Simulation summary

| Formula | Symmetry | System | Theory | Remark | Result |
|---|---|---|---|---|---|
| Ir | Fm-3m | Ir-site Bi at the energy barrier top for 1/6[11-2] shear on (111) | RPBE on r²SCAN geometries | not checked against measurements | segregation energy (on the site nearest the fault plane, negative if bound) -0.525 eV |
| Al | Fm-3m | P solute atom at an Al lattice site, coherent TB on (111), | RPBE on rescaled r²SCAN geometries (VASP) | not checked against measurements; a lower structure may be missing | segregation energy (on the site nearest the fault plane, negative if bound) -0.052 eV |
| Si | Fd-3m | Bi on Si's site at the intrinsic stacking fault on (111), charge +1 | HSE06 on r²SCAN geometries (VASP) | not checked against measurements | segregation energy (on the site nearest the fault plane, negative if bound) -0.055 eV |
| Os | P63/mmc | Pd replacing Os at the I2 fault, (0001) plane, | RPBE on r²SCAN geometries | not checked against measurements; the reference site may not be converged | segregation energy (on the site nearest the fault plane, negative if bound) -0.488 eV |
| Nb | Im-3m | Al on Nb's site at the coherent twin boundary on (112), after sliding sideways from the ideal structure | RPBE on r²SCAN geometries | not checked against measurements; the reference site may not be converged | segregation energy (on the site nearest the fault plane, negative if bound) -0.097 eV |
| Ru | P63/mmc | Te replacing Ru at the I2 fault, (0001) plane, | PBEsol on r²SCAN geometries | not checked against measurements; the reference site may not be converged | segregation energy (on the site nearest the fault plane, negative if bound) -0.852 eV |
| AlN | P63mc | Cd on Al's site at the I2 stacking fault on (0001), charge -1 | PBEsol on r²SCAN geometries | not checked against measurements | segregation energy (on the site nearest the fault plane, negative if bound, from the side of the polar fault on which the guest's energy is lower) 0.034 eV; segregation energy (on the lowest site near the fault, negative if bound, from the side of the polar fault on which the guest's energy is lower) -0.062 eV |
| δ-Ni2Si(100) slab with one atom of its terminating Ni plane replaced by Ge | - | lattice parameters b < a < c | BEEF-vdW on rescaled rev-vdW-DF2 geometries | the same calculation in rev-vdW-DF2 missed its lab check on pure metals | segregation energy (from the like site 4.4 Å deep, negative if this site is favored) -2.54 eV |
| CSi | P63mc | interstitial Cu at the (4,2) single Shockley stacking fault on the (0001) plane, polytype 6H, Zhdanov numbers along the outward normal of the Si face, net charge +1 | HSE06 on r²SCAN geometries | not checked against measurements | segregation energy (on the lowest site in or beside the fault, negative if bound, from the side of the polar fault on which the guest's energy is lower) -0.002 eV |
| ZnO | P63mc | Sc on Zn's site at the I2 stacking fault on (0001), charge +1 | HSE06 on r²SCAN geometries | not checked against measurements | segregation energy (on the site nearest the fault plane, negative if bound, from the side of the polar fault on which the guest's energy is lower) 0.140 eV; segregation energy (on the lowest site near the fault, negative if bound, from the side of the polar fault on which the guest's energy is lower) -0.007 eV |
| Cu | Fm-3m | Mg_Cu at the ISF on the (111) plane | RPBE on r²SCAN geometries | not checked against measurements | segregation energy (on the site nearest the fault plane, negative if bound) -0.036 eV |
| InN | P63mc | C replacing In at the I1 fault, (0001) plane,, net charge +1 e | r2SCAN | not checked against measurements | segregation energy (on the site nearest the fault plane, negative if bound, from the side of the polar fault on which the guest's energy is lower) 0.183 eV; segregation energy (on the lowest site near the fault, negative if bound, from the side of the polar fault on which the guest's energy is lower) -0.003 eV |
| ScSi(010) slab with one B atom substituted at the Si site 2.1 Å below its Sc-terminated surface | - | axes c < a < b | r²SCAN+rVV10 on rescaled rev-vdW-DF2 geometries | the same calculation in rev-vdW-DF2 missed its lab check on pure metals; run without spin, though it may be magnetic; reference state: run without spin, though it may be magnetic | segregation energy (from the like site 5.4 Å deep, negative if this site is favored) -0.03 eV |
| GaP | F-43m | Si_Ga at the ISF on the (111) plane, net charge +1 e | HSE06 on r²SCAN geometries (VASP) | not checked against measurements; uncertain by about 0.005 eV from the potential step across the fault | segregation energy (on the site nearest the fault plane, negative if bound, from the side of the polar fault on which the guest's energy is lower) 0.006 eV; segregation energy (on the lowest site near the fault, negative if bound, from the side of the polar fault on which the guest's energy is lower) -0.012 eV |
| Au | Fm-3m | Fe_Au at the ISF on the (111) plane | r2SCAN | not checked against measurements; an electronic state is unsure | segregation energy (on the site nearest the fault plane, negative if bound) 0.046 eV; segregation energy (on the lowest site near the fault, negative if bound) 0.004 eV |
| Ge | Fd-3m | Na interstitial at an extrinsic (111) SF, net charge +1 e | r²SCAN (VASP) | not checked against measurements | segregation energy (on the lowest site in or beside the fault, negative if bound) -0.542 eV |
| Nb in place of one Si atom 0.6 Å below the Co/Si-terminated CoSi(100) surface | - | - | rev-vdW-DF2 | this method missed its lab check on pure metals | segregation energy (from the like site 4.4 Å deep, negative if this site is favored) -0.52 eV |
| InP | F-43m | interstitial Na at the (110) antiphase boundary, translated along the interface relative to the ideal geometry, total charge +1 | HSE06 on r²SCAN geometries | not checked against measurements; the reference site may not be converged | segregation energy (on the lowest site in the fault, negative if bound) 0.156 eV; segregation energy (on the lowest site near the fault, negative if bound) 0.076 eV |
| BN | F-43m | As solute atom at an B lattice site, coherent TB on (111),, rotational twin, charge state 0 | PBEsol on r²SCAN geometries | not checked against measurements | segregation energy (on the site nearest the fault plane, negative if bound) 0.020 eV; segregation energy (on the lowest site near the fault, negative if bound) -0.101 eV |
| AsGa | F-43m | substitutional C on the As sublattice at an anti-phase boundary on (110), translated along the interface relative to the ideal geometry, total charge -1 | HSE06 on r²SCAN geometries (VASP) | not checked against measurements; the reference site may not be converged | segregation energy (on the site nearest the fault plane, negative if bound) 0.097 eV; segregation energy (on the lowest site near the fault, negative if bound) -0.077 eV |
| AlNi | Pm-3m | substitutional Mo on the Ni sublattice at an anti-phase boundary on (112), one half-crystal displaced by 1/2[11-1] relative to the other | RPBE on r²SCAN geometries | not checked against measurements | segregation energy (on the site nearest the fault plane, negative if bound) -0.423 eV |
| AsIn | F-43m | Si solute atom at an As lattice site, coherent TB on (111),, rotational twin, charge state -1 | PBEsol on r²SCAN geometries | not checked against measurements | segregation energy (on the site nearest the fault plane, negative if bound, from the side of the polar fault on which the guest's energy is lower) 0.023 eV; segregation energy (on the lowest site near the fault, negative if bound, from the side of the polar fault on which the guest's energy is lower) 0.006 eV |
| Mo | Im-3m | Mo-site As at the energy barrier top for 1/2[11-1] shear on (112) | r2SCAN | not checked against measurements | segregation energy (on the site nearest the fault plane, negative if bound) -1.147 eV |
| Al3Sc | Pm-3m | Nb on Sc's site at the antiphase boundary on (111), with a shift of 1/2[1-10] | RPBE on rescaled r²SCAN geometries (VASP) | not checked against measurements; the reference site may not be converged | segregation energy (on the site nearest the fault plane, negative if bound) -0.382 eV |
| Rh | Fm-3m | Rh-site Mo at the energy barrier top for 1/6[11-2] shear on (111) | PBEsol on r²SCAN geometries | not checked against measurements | segregation energy (on the site nearest the fault plane, negative if bound) 0.058 eV; segregation energy (on the lowest site near the fault, negative if bound) -0.127 eV |
| C | Fd-3m | In on C's site at the coherent twin boundary on (111), charge -1 | HSE06 on r²SCAN geometries | not checked against measurements | segregation energy (on the site nearest the fault plane, negative if bound) -0.496 eV |
| GaN | P63mc | N-site O at the (0001) ESF, net charge +1 e | PBEsol on r²SCAN geometries | not checked against measurements | segregation energy (on the site nearest the fault plane, negative if bound, from the side of the polar fault on which the guest's energy is lower) 0.178 eV; segregation energy (on the lowest site near the fault, negative if bound, from the side of the polar fault on which the guest's energy is lower) 0.011 eV |
| CdTe | F-43m | Li solute atom at an Cd lattice site, coherent TB on (111),, rotational twin, charge state -1 | r2SCAN | not checked against measurements | segregation energy (on the site nearest the fault plane, negative if bound, from the side of the polar fault on which the guest's energy is lower) 0.003 eV; segregation energy (on the lowest site near the fault, negative if bound, from the side of the polar fault on which the guest's energy is lower) 0.000 eV |
| Re | P63/mmc | oxygen interstitial at the I2 intrinsic stacking fault on the (0001) plane | r2SCAN | not checked against measurements | segregation energy (on the lowest site in the fault, negative if bound) -0.050 eV |
| TeZn | F-43m | O solute atom at an Te lattice site, coherent TB on (111),, rotational twin, charge state 0 | HSE06 on r²SCAN geometries | not checked against measurements | segregation energy (on the site nearest the fault plane, negative if bound) -0.020 eV |
| Mo_Ti in the outermost atomic layer of Ti(0001) | - | - | rev-vdW-DF2 | this method missed its lab check on pure metals; magnetic, but relaxed without spin; reference state: run without spin, though it may be magnetic | segregation energy (from the like site 4.5 Å deep, negative if this site is favored) -0.14 eV |
| B in place of one Ti atom 2.8 Å below the Si/Ti-terminated C54-TiSi2(131) surface | - | axes a < b < c, B relaxes off the site | r²SCAN+rVV10 on rescaled rev-vdW-DF2 geometries | the same calculation in rev-vdW-DF2 missed its lab check on pure metals; a host atom moved far off its site; metastable, as the impurity lies lower away from the site; reference state: metastable, as the impurity lies lower away from the site | segregation energy (from the like site 4.6 Å deep, negative if this site is favored) -0.66 eV |